Computed values

Calculations on BiSbP2Te6 in Cm, No. 8 (-4.5% (100) biaxial strain) with r²SCAN+D3(BJ) yield a volume of 29.2 Å³/atom.